Simulation summary

GaP, tin dopant on a phosphorus site (Sn_P), charge 0, spin 1/2, about C1 symmetry, nucleus: P with 4 Ga at 2.34 to 2.37 Å, 3.94 Å from the atom with the most spin
functional: PBEsol on HSE06 geometries
remark: the isotropic part lacks core polarization; in a test radical the isotropic part was over 25% off the all-electron value
A_iso(³¹P): 25.9 MHz
³¹P anisotropic hyperfine coupling constant b (A∥ = a + 2b): 17.8 MHz

zircon-type HfSiO4, fluorine-phosphorus pair (F_O–P_Si), charge -1, spin 1/2, about C1 symmetry, nucleus: P with 3 O at 1.66 to 1.78 Å and 1 Si at 2.45 Å, part of the defect and with the most spin
functional: HSE
remark: this charge is never the stable one; the isotropic part lacks core polarization
A_iso(³¹P): 1752 MHz
³¹P anisotropic hyperfine coupling constant b (A∥ = a + 2b): 189 MHz

zinc-blende InP (F-43m), Na on In's site, charge -1, spin 1/2, about C3v symmetry, nucleus: P with 3 In at 2.55 to 2.56 Å and 1 Na at 2.79 Å, with the most spin
functional: PBEsol on HSE06 geometries
remark: the isotropic part lacks core polarization; in a test radical the isotropic part was over 25% off the all-electron value
A_iso(³¹P): 85.6 MHz
³¹P anisotropic hyperfine coupling constant b (A∥ = a + 2b): 147 MHz